Formula & Space group & System & Functional & Average volume per atom [A^3/atom] \\
\hline
Fe4CoRh & F-43m & - & HSE & 13.0 \\
Zr3GaN & Cmcm & +1% uniaxial strain along [001] & r²SCAN & 17.2 \\
LaCsSeTe & R3m & - & GGA-PBEsol & 38.2 \\
Ga$_4$NbZr & P6/mmm & - & GGA-PBEsol & 16.4 \\
Mo$_2$Te$_6$W & P$\bar{6}$m2 & - & rev-vdW-DF2 & 26.3 \\
AlCuPt$_2$ & P2/m & - & DFT-LDA & 13.7 \\
BaGa$_2$PtZn & I$\bar{4}$m2 & - & AM05 & 21.1 \\
NbO$_4$Pb$_2$ & I4/mmm & - & rev-vdW-DF2 & 15.2 \\